First-principles data

Compound, Symmetry, Method, Result
lanthanum selenide LaSe2, C2/m, MS1, atomic volume 30 Å^3/atom
Zn6S5Te, Cm, DFT-r2SCAN, low-frequency dielectric constant 9